{"compound": "Pd4Pt4Zn3", "space_group": "Cm, No. 8", "method": "PET-OMAD-S (machine-learned potential)", "E_form [eV/atom]": -0.33}
{"compound": "TiNb2Mo6", "space_group": "P-31m, No. 162", "method": "TM", "density of states within about 0.4 eV of the Fermi energy [states/eV per atom]": 0.719}
{"compound": "YCuZn", "space_group": "P31m, No. 157", "system": "Li dopant on a Zn site, substituted fraction x = 1/9", "method": "DFT-PBEsol", "density of states within about 0.4 eV of the Fermi energy [states/eV per atom]": 0.709}
{"compound": "Hf4CuSi", "space_group": "P4/mcc", "system": "Nb substituting for Hf, 1 in 16", "method": "HSEsol", "density of states within about 0.4 eV of the Fermi energy [states/eV per atom]": 0.686}
{"compound": "InGa2P2Sb", "space_group": "Cm, No. 8", "system": "neutral vacancy on the Ga sublattice (next to 2 P and 2 Sb), 36 atoms per supercell, pure elements as reference", "method": "DFT-HSE06", "remark": "doubtful: it includes the strain energy of another functional's geometry", "energy of formation [eV]": 3.57}
{"compound": "Y4As2SbBi", "space_group": "P2/m, No. 10", "method": "PET-OMat-S (machine-learned potential)", "E_form [eV/atom]": -1.27}
{"compound": "NbSnS3Se", "space_group": "Pm", "method": "HSE06+D3(BJ)", "calculated energy gap [eV]": 0.00}
{"compound": "Ta8Nb3", "space_group": "C2/m", "system": "(001) surface, 10.9 Å film", "method": "DFT-HSE06", "remark": "doubtful: it includes the strain energy of another functional's geometry", "surface energy [J/m^2]": 2.90}
{"compound": "MgZn2", "space_group": "C2/c, No. 15", "system": "(001)-oriented surface, 9.7 Å thick film", "method": "DFT-PBEsol", "workfunction [eV]": 3.78}
{"compound": "InGa3PSb3", "space_group": "Amm2", "method": "MS0", "calculated energy gap [eV]": 0.15}
{"compound": "W2Mo2Ir3Pt", "space_group": "Pmm2, No. 25", "method": "SCAN+rVV10", "density of states within about 0.4 eV of the Fermi energy [states/eV per atom]": 0.527}
{"compound": "Zr2WTiTe8", "space_group": "C2/m", "method": "rVV10", "E_form [eV/atom]": -0.50}
{"compound": "Cu3AgHg2Si2Se4Te4", "space_group": "C2, No. 5", "method": "DFT-HSE06", "50th-percentile optical transition energy [eV]": 4.163}
{"compound": "La6Bi3SbTe2", "space_group": "C2/m, No. 12", "system": "neutral vacancy on the La sublattice (next to 3 Bi and 3 Te), 36 atoms per supercell, pure elements as reference", "method": "DFT-r2SCAN", "energy of formation [eV]": 2.80}
{"compound": "SrHgPb", "space_group": "P63mc", "system": "(11-20) surface, 10.0 Å film", "method": "DFT-r2SCAN", "mean distance to the closest neighbouring atom [Å]": 3.062, "film thickness (nucleus to nucleus) [Å]": 8.135, "minimum interatomic distance [Å]": 2.921}
{"compound": "WSnS3Te", "space_group": "Imm2, No. 44", "system": "(110)-oriented surface, 10.5 Å thick film", "method": "DFT-r2SCAN", "mean distance to the closest neighbouring atom [Å]": 2.418, "film thickness (nucleus to nucleus) [Å]": 8.736, "minimum interatomic distance [Å]": 2.250}